First-principles data

Tl5BiS4 [C2/m, #12] by r2SCAN+rVV10 => computed bandgap energy 0.65 eV
BaLaPd4 [F-43m, #216] by r2SCAN => interband part of Im ε(ω) at a photon energy of 3 eV 17, interband part of Im ε(ω) at a photon energy of 5 eV 7.6
Nb2NiS6 [C2/m, #12] by r2SCAN+rVV10 => ħω_p (intraband, unscreened) 1.85 eV, minimum unscreened plasma energy over polarizations 0.23 eV, lowest plasmon energy 21.52 eV, solar-weighted absorptance of an optically thick sample 65 %, daylight transmission at 10 nm thickness 40 %, energy width ΔE of the hyperbolic window 0.24 eV
Y4Fe3C5 [C2/m, #12] by r2SCAN => distance between nearest carbon atoms 1.35 Å, d_NN(Fe–C) 1.82 Å, d_NN(Y–C) 2.38 Å
TlGeCl3 [P2_1/m, #11] by r2SCAN+rVV10 => electron DOS mass m_de 2.4 m0, N_c at 300 K 9.1e+19 cm^-3, ΔE to next CB 0.15 eV, valence-band hole effective mass 1.9 m0, m_h* (DOS) 4.2 m0, effective valence band density of states (300 K) 2.2e+20 cm^-3
Ta2MoMn [Fm-3m, #225] by r2SCAN => elastic tensor component C11 406 GPa, elastic tensor component C12 131 GPa, elastic tensor component C44 67.2 GPa
AgCuCdCl4 [Imma] by r2SCAN shifted to the HSE06 gap => computed absorption edge offset above E_g 0.91 eV, energy at which direct absorption first reaches 10 per micrometre 4.40 eV, linear absorption coefficient (direct transitions, 589 nm) 0.00 per μm, maximum theoretical PV efficiency for a 0.5-micrometer-thick absorber (direct absorption only) 6.8 %
LaIrZn [Pnma, #62] by r2SCAN => d_NN(Ir–Zn) 2.66 Å, d_NN(La–Ir) 3.01 Å
Tl2SrNpF8 [Pmmm, #47] by r2SCAN+U => mean Bader atomic volume of thallium 29.3 Å3, mean Bader atomic volume of strontium 17.0 Å3, mean Bader atomic volume of neptunium 15.8 Å3, mean Bader atomic volume of fluorine 15.1 Å3
Ca2Au4Zn3Sn [P-4m2, #115] by r2SCAN => bulk modulus K 77 GPa
Pd2VAl [P4/mmm, #123] by r2SCAN => reflectance at 450 nm 55 %, reflectance at 550 nm 59 %, reflectance at 633 nm 57 %, reflectance at 650 nm 57 %
VSb(SeO3)4 [P21/c] by r2SCAN => bulk modulus K 43 GPa
LaGa2AlS6 [C2/c, #15] by r2SCAN => d_NN(Al–S) 2.22 Å, d_NN(Ga–S) 2.26 Å, d_NN(La–S) 2.85 Å
LiRe2O2F6 [C2, #5] by r2SCAN => volume per atom 12.2 Å3/atom
Ca2Ir [C2/m] by r2SCAN => Drude plasma energy ħΩ_p 2.60 eV, RMS Fermi velocity 4.95 ×10⁵ m/s, electrical resistivity times electron MFP 37.3 ×10⁻¹⁶ Ω m², minimum plasma energy ħω_p 1.92 eV, maximum plasma frequency 3.50 eV, ρλ product along the best axis 21.7 ×10⁻¹⁶ Ω m²
CeIrAl [Pnma] by r2SCAN => product of resistivity and electron mean free path along the least favourable axis 47.7 ×10⁻¹⁶ Ω m²